DFT results

low-density amorphous InGaZnO₄ (5.24 g/cm³), In atom (bonded to 6 O; 3.58 Å from the defect) at an O vacancy holding one H (charge -1; as H on metal; the missing O was bonded to 1 In, 1 Ga and 1 Zn; nearest metals Ga at 1.7 Å, Zn at 1.9 Å, Zn at 2.9 Å, In at 3.2 Å and In at 3.6 Å) by LAK on r²SCAN geometries (remark: such values missed their lab check, which had only other elements; a learned potential made the glass; it may ionize in a larger cell; metals trap two of the electrons, and in HSE06 such forms are almost never as stable as charge +1; the sign means little, as η is near 1) → ¹¹⁵In C_Q -179 MHz